gallium zinc oxide (amorphous, 1 Ga per 1 Zn), O atom (bonded to 1 Ga and 2 Zn; 3.05 Å from the defect) at an O vacancy (charge +2; the missing O was bonded to 1 Ga and 3 Zn; nearest metals Ga at 2.2 Å, Zn at 2.7 Å, Zn at 2.8 Å, Zn at 2.8 Å and Zn at 3.1 Å) | LAK on r²SCAN geometries (remark: such values missed their lab check; a learned potential made the glass; includes a lasting rearrangement of the glass) | ¹⁷O quadrupolar coupling constant C_Q: 6.20 MHz
gallium zinc oxide (amorphous, 1 Ga per 2 Zn), O atom (bonded to 4 Zn at 1.92 to 2.11 Å), undefected host, quenched structure no. 7 | r2SCAN (remark: such values missed their lab check; a learned potential made the glass) | ¹⁷O quadrupolar coupling constant C_Q: 1.71 MHz | electric-field-gradient (EFG) asymmetry η: 0.44
gallium zinc oxide (amorphous, 1 Ga per 5 Zn), O atom (bonded to 1 Ga and 2 Zn; 3.08 Å from the defect) at an O vacancy holding one H (charge -1; as H on metal; the missing O was bonded to 1 Ga and 3 Zn; nearest metals Ga at 1.7 Å, Zn at 1.8 Å, Zn at 2.3 Å, Zn at 2.6 Å and Zn at 3.1 Å) | HSE06 on r²SCAN geometries (remark: such values missed their lab check; a learned potential made the glass; it may ionize in a larger cell; metals trap two of the electrons, and in HSE06 such forms are almost never as stable as charge +1) | ¹⁷O quadrupolar coupling constant C_Q: -5.53 MHz
amorphous mixed oxide of indium, gallium and zinc in the atomic proportions 2:3:1, O atom (bonded to 3 Ga; 3.51 Å from the defect) at interstitial H (charge -1; as a hydroxyl; nearest metals Ga at 2.6 Å, Ga at 2.6 Å, Ga at 2.8 Å, Ga at 3.4 Å and Zn at 3.4 Å) | HSE06 on r²SCAN geometries (remark: such values missed their lab check; a learned potential made the glass; it may ionize in a larger cell; metals trap two of the electrons, and in HSE06 such forms are almost never as stable as charge +1) | ¹⁷O quadrupolar coupling constant C_Q: 3.64 MHz
indium zinc oxide (amorphous, 1 In per 2 Zn), O atom (bonded to 2 In and 2 Zn at 1.94 to 2.49 Å), undefected host, quenched structure no. 3 | HSE06 on r²SCAN geometries (remark: such values missed their lab check; a learned potential made the glass; the sign means little, as η is near 1) | ¹⁷O quadrupolar coupling constant C_Q: 1.47 MHz
amorphous In-Ga-Zn oxide (In:Ga:Zn = 5:1:3), O atom (bonded to 4 In; to 3 In and 1 Zn without the defect; 3.90 Å from the defect) at an O vacancy (charge +2; the missing O was bonded to 2 In and 2 Zn; nearest metals In at 2.1 Å, Zn at 2.4 Å, In at 2.5 Å, Zn at 2.7 Å and Zn at 2.9 Å) | r2SCAN (remark: such values missed their lab check; a learned potential made the glass; includes a lasting rearrangement of the glass) | ¹⁷O quadrupolar coupling constant C_Q: 2.88 MHz | electric-field-gradient (EFG) asymmetry η: 0.65
indium gallium oxide (amorphous, 1 In per 5 Ga), O atom (bonded to 2 In and 2 Ga; 3.37 Å from the defect) at an O vacancy with one H 3.2 Å away (charge -1; as H on metal; the missing O was bonded to 3 Ga; the metals nearest to the vacant site are Ga at 1.6 Å, In at 1.8 Å, Ga at 2.1 Å, Ga at 3.1 Å and Ga at 3.4 Å) | r2SCAN (remark: such values missed their lab check; a learned potential made the glass; metals trap two of the electrons, and in HSE06 such forms are almost never as stable as charge +1) | ¹⁷O quadrupolar coupling constant C_Q: 1.85 MHz | electric-field-gradient (EFG) asymmetry η: 0.66
amorphous Ga2O3, O atom (bonded to 3 Ga; 2.70 Å from the defect) at an O vacancy (charge 0; the missing O was bonded to 3 Ga; nearest metals Ga at 1.4 Å, Ga at 1.7 Å, Ga at 2.3 Å, Ga at 3.0 Å and Ga at 3.6 Å) | HSE06 on r²SCAN geometries (remark: such values missed their lab check; a learned potential made the glass) | ¹⁷O quadrupolar coupling constant C_Q: 6.88 MHz
amorphous InGaZnO$_4$ quenched at 3 K/ps, O atom (bonded to 2 In and 1 Ga; 3.84 Å from the defect) at an O vacancy (charge +2; the missing O was bonded to 1 Ga and 2 Zn; nearest metals Zn at 2.1 Å, Ga at 2.1 Å, Zn at 2.9 Å, In at 2.9 Å and Ga at 3.1 Å) | HSE06 on r²SCAN geometries (remark: such values missed their lab check; a learned potential made the glass; includes a lasting rearrangement of the glass) | ¹⁷O quadrupolar coupling constant C_Q: 4.87 MHz
indium gallium oxide (amorphous, 2 In per 1 Ga), O atom (bonded to 2 In and 2 Ga at 1.90 to 2.22 Å), undefected host, quenched structure no. 4 | r2SCAN (remark: such values missed their lab check; a learned potential made the glass) | ¹⁷O quadrupolar coupling constant C_Q: 1.46 MHz | electric-field-gradient (EFG) asymmetry η: 0.48
amorphous In-Zn oxide (In:Zn = 2:1), O atom (bonded to 3 In and 1 Zn; 3.09 Å from the defect) at interstitial H (charge -1; as H on metal; nearest metals In at 1.9 Å, In at 2.0 Å, Zn at 2.9 Å, In at 3.1 Å and In at 3.1 Å) | HSE06 on r²SCAN geometries (remark: such values missed their lab check; a learned potential made the glass; usually not the lowest form at this charge) | ¹⁷O quadrupolar coupling constant C_Q: -2.16 MHz
amorphous mixed oxide of indium, gallium and zinc in the atomic proportions 3:2:1, O atom (bonded to 2 In and 1 Ga; 3.86 Å from the defect) at an O vacancy (charge +2; the missing O was bonded to 4 In; nearest metals In at 2.2 Å, In at 2.4 Å, In at 2.5 Å, In at 2.5 Å and In at 3.0 Å) | HSE06 on r²SCAN geometries (remark: such values missed their lab check; a learned potential made the glass) | ¹⁷O quadrupolar coupling constant C_Q: 5.14 MHz
indium gallium oxide (amorphous, 1 In per 2 Ga), O atom (bonded to 1 In and 2 Ga; 3.26 Å from the defect) at an O vacancy (charge 0; the missing O was bonded to 2 In and 1 Ga; nearest metals Ga at 1.6 Å, In at 1.7 Å, In at 2.7 Å, In at 2.9 Å and Ga at 3.4 Å) | LAK on r²SCAN geometries (remark: such values missed their lab check; a learned potential made the glass) | ¹⁷O quadrupolar coupling constant C_Q: 5.87 MHz
amorphous In-Ga-Zn oxide (In:Ga:Zn = 1:3:2), O atom (bonded to 2 Ga and 1 Zn; 3.98 Å from the defect) at an O vacancy holding two H (charge +2; as one H on metal and a hydroxyl; the missing O was bonded to 1 Ga and 3 Zn; nearest metals Zn at 1.8 Å, Zn at 1.9 Å, Ga at 2.2 Å, Zn at 2.9 Å and Ga at 3.3 Å) | HSE06 on r²SCAN geometries (remark: such values missed their lab check; a learned potential made the glass) | ¹⁷O quadrupolar coupling constant C_Q: 5.71 MHz
gallium zinc oxide (amorphous, 2 Ga per 1 Zn), O atom (bonded to 1 Ga and 3 Zn; 3.09 Å from the defect) at an O vacancy with one H 2.2 Å away (charge -1; as H on metal; the missing O was bonded to 2 Ga and 1 Zn; the metals nearest to the vacant site are Ga at 1.2 Å, Zn at 1.9 Å, Ga at 2.4 Å, Ga at 2.7 Å and Zn at 3.1 Å) | LAK on r²SCAN geometries (remark: such values missed their lab check; a learned potential made the glass; metals trap two of the electrons) | ¹⁷O quadrupolar coupling constant C_Q: -1.68 MHz
amorphous mixed oxide of indium, gallium and zinc in the atomic proportions 1:4:1, O atom (bonded to 3 Ga; 2.75 Å from the defect) (the lower in coupling of 2 such) at interstitial H (charge -1; as H on metal; nearest metals Ga at 1.7 Å, Zn at 1.8 Å, Ga at 2.8 Å, Ga at 3.0 Å and Ga at 3.1 Å) | HSE06 on r²SCAN geometries (remark: such values missed their lab check; a learned potential made the glass; usually not the lowest form at this charge) | ¹⁷O quadrupolar coupling constant C_Q: -6.17 MHz
amorphous In-Ga-Zn oxide (In:Ga:Zn = 2:1:3), O atom (bonded to 1 In and 3 Zn; 3.44 Å from the defect) at an O vacancy (charge 0; the missing O was bonded to 3 In and 1 Zn; nearest metals In at 1.9 Å, Zn at 2.3 Å, In at 2.4 Å, In at 2.5 Å and Zn at 2.8 Å) | LAK on r²SCAN geometries (remark: such values missed their lab check; a learned potential made the glass; it may ionize in a larger cell) | ¹⁷O quadrupolar coupling constant C_Q: 2.51 MHz
amorphous mixed oxide of indium, gallium and zinc in the atomic proportions 1:1:2, O atom (bonded to 2 In, 1 Ga and 1 Zn; 2.63 Å from the defect) at an O vacancy holding two H (charge +2; as one H on metal and a hydroxyl; the missing O was bonded to 1 In, 1 Ga and 2 Zn; nearest metals Zn at 2.0 Å, Zn at 2.0 Å, In at 2.2 Å, Ga at 2.4 Å and Zn at 3.4 Å) | r2SCAN (remark: such values missed their lab check; a learned potential made the glass) | ¹⁷O quadrupolar coupling constant C_Q: 2.02 MHz | electric-field-gradient (EFG) asymmetry η: 0.74
gallium zinc oxide (amorphous, 5 Ga per 1 Zn), O atom (bonded to 2 Ga and 1 Zn at 1.78 to 1.97 Å), undefected host, quenched structure no. 3 | HSE06 on r²SCAN geometries (remark: such values missed their lab check; a learned potential made the glass) | ¹⁷O quadrupolar coupling constant C_Q: 5.86 MHz
amorphous In-Ga oxide (In:Ga = 1:1), O atom (bonded to 4 In; 3.28 Å from the defect) at an O vacancy (charge 0; the missing O was bonded to 3 In and 1 Ga; nearest metals Ga at 1.6 Å, In at 2.1 Å, In at 2.3 Å, In at 2.6 Å and In at 3.2 Å) | HSE06 on r²SCAN geometries (remark: such values missed their lab check; a learned potential made the glass; the sign means little, as η is near 1) | ¹⁷O quadrupolar coupling constant C_Q: -3.06 MHz
amorphous mixed oxide of indium, gallium and zinc in the atomic proportions 2:1:2, O atom (bonded to 2 In and 1 Zn at 1.98 to 2.09 Å), undefected host, quenched structure no. 7 | r2SCAN (remark: such values missed their lab check; a learned potential made the glass) | ¹⁷O quadrupolar coupling constant C_Q: 4.27 MHz | electric-field-gradient (EFG) asymmetry η: 0.45
amorphous mixed oxide of indium, gallium and zinc in the atomic proportions 1:3:6, O atom (bonded to 1 In, 1 Ga and 1 Zn; 3.22 Å from the defect) at an O vacancy (charge 0; the missing O was bonded to 1 Ga and 2 Zn; nearest metals Zn at 1.3 Å, Ga at 1.6 Å, Ga at 2.8 Å, Zn at 2.9 Å and Zn at 3.4 Å) | r2SCAN (remark: such values missed their lab check; a learned potential made the glass) | ¹⁷O quadrupolar coupling constant C_Q: 4.57 MHz | electric-field-gradient (EFG) asymmetry η: 0.82
amorphous In-Ga-Zn oxide (In:Ga:Zn = 4:1:1), O atom (bonded to 1 In, 1 Ga and 2 Zn; 3.61 Å from the defect) at interstitial H (charge +1; as a hydroxyl; nearest metals Zn at 2.4 Å, Zn at 2.5 Å, In at 2.6 Å, Ga at 2.6 Å and Ga at 2.8 Å) | HSE06 on r²SCAN geometries (remark: such values missed their lab check; a learned potential made the glass) | ¹⁷O quadrupolar coupling constant C_Q: -3.00 MHz
amorphous mixed oxide of indium, gallium and zinc in the atomic proportions 3:1:1, O atom (bonded to 2 In and 2 Zn; 3.19 Å from the defect) at interstitial H (charge -1; as H on metal; nearest metals Zn at 1.6 Å, Ga at 1.8 Å, In at 3.1 Å, In at 3.3 Å and In at 3.3 Å) | r2SCAN (remark: such values missed their lab check; a learned potential made the glass; usually not the lowest form at this charge; the sign means little, as η is near 1) | ¹⁷O quadrupolar coupling constant C_Q: 3.10 MHz | electric-field-gradient (EFG) asymmetry η: 0.98
indium zinc oxide (amorphous, 1 In per 5 Zn), O atom (bonded to 4 Zn; 3.15 Å from the defect) at interstitial H (charge +1; as a hydroxyl; nearest metals Zn at 2.3 Å, Zn at 2.4 Å, Zn at 2.5 Å, Zn at 2.5 Å and Zn at 2.8 Å) | HSE06 on r²SCAN geometries (remark: such values missed their lab check; a learned potential made the glass; the sign means little, as η is near 1) | ¹⁷O quadrupolar coupling constant C_Q: 2.93 MHz
amorphous mixed oxide of indium, gallium and zinc in the atomic proportions 10:1:1, O atom (of a hydroxyl; neighbours In at 2.17 Å (which has 6 O), In at 2.27 Å (5 O), Zn at 2.34 Å (5 O); H at 0.986 Å; 0.99 Å from the defect) at interstitial H (charge -1; as a hydroxyl; nearest metals Ga at 2.4 Å, In at 2.6 Å, In at 2.7 Å, In at 2.7 Å and In at 3.2 Å) | r2SCAN (remark: such values missed their lab check; a learned potential made the glass; metals trap two of the electrons, and in HSE06 such forms are almost never as stable as charge +1; includes a lasting rearrangement of the glass) | ¹⁷O quadrupolar coupling constant C_Q: -5.26 MHz | electric-field-gradient (EFG) asymmetry η: 0.14